DFT results

Compound	Symmetry	Case	Theory	Remark	Result
BaY₄In₅	P4/mmm	-	HSE06 hybrid DFT	-	computed electronic band gap 0.0 eV
Ba₂AlTaO₆	Fm-3m	neutral interstitial H atom, 40-atom host supercell, chemical potentials taken from the elemental phases	r2SCAN meta-GGA	-	defect formation enthalpy ΔHf 2.9 eV
WMn₂Ga	P4/mmm	-	r2SCAN meta-GGA	doubtful; without LO-TO splitting	top zone-centre optical mode 245 cm-1
CaMgHg2Zn3S7	Cm	-	r2SCAN meta-GGA	-	computed electronic band gap 1.7 eV
CsCl-type RuSi	-	Cr atom occupying a Ru lattice site, 1 out of 16	DFT (PBEsol)	doubtful	density of states within about 0.4 eV of the Fermi energy 0.296 states/eV per atom
Ti₈AgPdZn₂	I4/mmm	-	HSE06 hybrid DFT	-	V/N 16 Å^3/atom
MnCoGe	P6₃/mmc	Rh atom occupying a Co lattice site, 1 out of 12	r2SCAN meta-GGA	-	density of states within about 0.4 eV of the Fermi energy 0.460 states/eV per atom; spin polarization P close to the Fermi level -7.82 %; net μ_spin per cell 51.86 Bohr magnetons; largest local magnetic moment (spin contribution) 3.696 Bohr magnetons
Mn₂Ni₄Zn₃(100) slab	C2/m	11.2-Å-thick slab	DFT (PBEsol)	-	WF 4.2 eV
Cu3SbSe4	I-42m	Ta substituting for Sb, 1 in 4	r2SCAN meta-GGA	-	substitutional energy -1.5 eV
HfZrVN₃(010) slab	Imm2	4.4-Å-thick slab	HSE06 hybrid DFT	-	WF 2.3 eV
BaScCuSe₃	Cmcm	-	r2SCAN meta-GGA	-	V/N 24 Å^3/atom
MgPtSn	P-62m	-	HSE06 hybrid DFT	doubtful: it includes the strain energy of another functional's geometry	formation energy per atom -0.7 eV per atom
PdF₄	Cmce	-	rev-vdW-DF2	doubtful: it includes the strain energy of another functional's geometry	formation energy per atom -1.2 eV per atom
SrAg₄(100) slab	I4/mmm	6.4-Å-thick slab	r2SCAN+SOC	doubtful	density of states within about 0.2 eV of the Fermi energy 0.369 states/eV per atom
SrLaAgSe₃	Cmcm	neutral Se monovacancy (5-fold site), 36-atom host supercell, chemical potentials taken from the elemental phases	rVV10	doubtful: it includes the strain energy of another functional's geometry	defect formation enthalpy ΔHf 2.9 eV
Sr₃Al₂SnO₉	P-3m1	neutral Al monovacancy, 45-atom supercell	HSE06 hybrid DFT	-	density of states within about 0.4 eV of the Fermi energy 0.475 states/eV per atom